First-principles data

pristine Cu(100), O atom (in ClMoO2; bonded to Mo, and to Cu of the surface) of reacted MoO2Cl2 (split into ClMoO2 (on Cu) and Cl (on Cu)), areal coverage of 0.99 per square nanometer by RPBE ΔSCF on r2SCAN+rVV10 geometries (remark: not checked against measurements; other products may be lower) → ΔBE(O 1s) vs. O bonded to Mo in MoO2Cl2(g) (adsorbate-free surface work function Φ added) -3.62 eV
NO-covered Ru(10-15), surface cell area 1.35 nm² by RPBE//rev-vdW-DF2 → mean adsorption energy per adsorbate at 0.7 per nm² (negative values mean binding) -2.26 eV, mean adsorption energy per adsorbate at 3.0 per nm² (negative values mean binding) -2.33 eV, mean adsorption energy per adsorbate at 4.4 per nm² (negative values mean binding) -2.30 eV, mean adsorption energy per adsorbate at 5.9 per nm² (negative values mean binding) -2.35 eV, mean adsorption energy per adsorbate at 7.4 per nm² (negative values mean binding) -2.20 eV, mean adsorption energy per adsorbate at 8.9 per nm² (negative values mean binding) -2.14 eV
zinc-blende GaAs [F-43m], W on Ga's site by r2SCAN (remark: the spin is unsure) → N_unpaired (q = +1) 2, N_unpaired (q = -1) 0.0, m_loc(W), q = +1, PAW-sphere projection 1.59 μB
a-TiO2 (4.1 OH/nm²), reaction HfCl4 → HfCl4* (between the inhibitors) at a full inhibitor layer of trimethoxy(propyl)silane (bound by Si(nPr)(OMe)3 + H* → SiC5H13O2* + CH4O; 2.0 per nm²), 10 Pa gas pressure, 1.46 nm² cell by transition-state theory on HSE06-D3(BJ)//r2SCAN+rVV10 (remark: not checked against measurements; from a constrained structure, not a true saddle; one patch of a glass that a learned potential made; the product can fall back, so it assumes a further step that takes 1 s; the top may be a constrained point on the way into the layer; with estimated vibrations) → log10(net TOF / s⁻¹) at 150 °C, without competing reactions 2.9, log10(net TOF / s⁻¹) at 250 °C, without competing reactions 3.7, log10(net TOF / s⁻¹) at 350 °C, without competing reactions 2.3
gas-phase dissociation HNEt2 → CH3CH2NHCH2 + CH3, parent molecule: diethylamine by r2SCAN-D4//ωB97X-D3(BJ) (remark: not checked against measurements) → bond dissociation energy at 0 K 3.11 eV
atomic Si on the stepped Ir(211) surface, 1.4 silicon atoms per square nanometre, energetically most favourable site by BEEF-vdW on rescaled rev-vdW-DF2 geometries (remark: the same calculation in rev-vdW-DF2 missed its lab check on pure metals) → adsorption energy (Si taken from solid Si, negative if exothermic) -2.04 eV
Al-doped m-Hf0.5Zr0.5O2 (space group P21/c), 6.25 cat.% Al, with 1.56% compensating and 3.12% uncompensated vacancies on the O sites, fully relaxed Hf15Zr15Al2O61 supercell, one special quasi-random structure by PBEsol (remark: not checked against measurements) → energy relative to the polar o-phase (Pca2_1) -24.2 meV per formula unit
Cu-for-Ta substitution in amorphous Ta75Si25, site average by r2SCAN (remark: not checked against measurements; a learned potential made the glass; sites were chosen for an easy hop of the host's atom) → binding energy to a neighboring Ta vacancy (positive = attractive) 0.07 eV, jump barrier into an adjacent tantalum vacancy 0.53 eV, difference in vacancy-mediated diffusion activation energy from Ta self-diffusion, taken as barrier difference less vacancy binding energy -0.02 eV
Si [Fd-3m, no. 227], (100) cleavage through a layer of substitutional As on Si sites, 1.69 As atoms/nm² (1 per 4 primitive surface cells), charge-neutral supercell, cleaved between atomic layers 1.36 Å apart by PBEsol on rescaled r2SCAN geometries (remark: not checked against measurements; may be of another magnetic state) → change in the work of rigid separation from the pure host value, per arsenic atom -1.82 eV, critical stress σc for rigid cleavage, estimated at the r²SCAN peak-stress opening 28.6 GPa, relative change in cohesive strength vs. the pure crystal (estimated at the r2SCAN peak-stress separation) -5.0 %
AlBr2Cl/Al3Sc(111) with mixed Al/Sc termination by rev-vdW-DF2 → minimum Al(ads)-Al(surf) bond distance 2.62 Å, shortest interfacial Al–Sc bond, adsorbate Al to surface Sc 3.13 Å, shortest interfacial Br–Sc bond, adsorbate Br to surface Sc 2.81 Å, shortest interfacial Br–Al bond, adsorbate Br to surface Al 3.00 Å, maximum Al-Br bond length within the adsorbate 2.57 Å, d_Al–Cl of the adsorbed species 2.13 Å
vitreous Si2N2O, reaction Si-O + HBr → Si-Br + H-O of one molecule with one Si-O bond, at the TS for a typical Si–O bond with length 1.63 Å and Si–O–Si angle 135°, attacked Si having 2 O and 2 N neighbors, leaving O having 2 Si by r2SCAN+rVV10 (remark: a learned potential made the glass; the highest of 2 saddles) → ν_imag (rest of the glass frozen) 630 1/cm, distance between the attacked Si and the leaving O 1.71 Å, distance between the attacked Si and the Br of the molecule 2.27 Å, r(Br_mol···H_transferred) 1.49 Å, distance between the leaving O and the transferred H 1.63 Å
SiCl/Ti5Si3(0001) with mixed Si/Ti termination by rev-vdW-DF2 (remark: the program warned about an electronic state) → shortest interfacial Si–Ti bond, adsorbate Si to surface Ti 2.39 Å, minimum Si(ads)-Si(surf) bond distance 2.82 Å, shortest interfacial Cl–Ti bond, adsorbate Cl to surface Ti 2.57 Å, d_Si–Cl of the adsorbed species 2.17 Å